Calculated properties

Q: What does DFT-HSE06 give for Na₂Mg₂Al(PO₄)₃ (space group C2)?
A: The calculated minimum direct energy gap is 6.81 eV.

Task: estimate the DFT-r2SCAN result for LiCaCuGeS₄ (space group Pc).
Answer: calculated energy gap 2.20 eV

Q: What does r2SCAN+rVV10 with the gap of HSE06, with independent particles give for CdAl2SnSb4 (space group I-4)?
A: The 365 nm k value of the film is 2.09 and the Re(ñ) of the film at 365 nm is 4.15.

Q: What does r2SCAN+U+rVV10 give for Cr₃VO₆ (space group R3)?
A: The net spin moment is 0.10 μB per atom.

Task: estimate the DFT-HSE06 result for Cu3NiPd2O6 (space group Pmna).
Answer: calculated minimum direct energy gap 3.14 eV

Q: What does r2SCAN, at 300 K with vibrations give for AlBS₃ (space group P6₃)?
A: The V(300 K) from r2SCAN with phonon contributions is 25.05 Å³/atom.

Task: estimate the DFT-r2SCAN result for AlBN₂ (space group P2) (remark: without LO-TO splitting).
Answer: highest-frequency Γ mode without LO–TO splitting 1530 cm⁻¹

Q: What does DD-r2SCANH with spin-orbit coupling give for LiInSi₂N₄ (space group I-4)?
A: The difference between the lowest direct and fundamental band gaps (E_dir − Eg) in DD-r2SCANH is 0.38 eV.

Task: estimate the r2SCAN+U result for the (10-1) surface of LuCu6Ta7O22 (space group C2).
Answer: surface energy per unit area 0.98 J m-2

Q: What does a learned potential, on a structure that the potential relaxed and DFT didn't give for NiCu₄Be₄ (space group I4/mmm)?
A: The MLIP-relaxed volume (no DFT relaxation) is 9.75 Å³/atom, the ΔEf with both energy and relaxation from an ML potential instead of DFT is -0.080 eV atom⁻¹ and the ΔE_MLIP vs. competing phases (MLIP-relaxed, not DFT-relaxed) is 74 meV per atom.

Task: estimate the r2SCAN+rVV10 result for the (100) surface of HgCd3S4 (space group P-43m).
Answer: surface energy per unit area 0.53 J m-2

Q: What does DFT-r2SCAN give for zinc-blende BeS (space group F-43m)?
A: The electronic part of the relative permittivity at the r²SCAN level is 4.94.